According to DFT-LDA, the (110) facet of monoclinic hafnia (10.8 Å thick film) (remark: doubtful: it includes the strain energy of another functional's geometry) has a surface energy per unit area of 1.68 J m-2.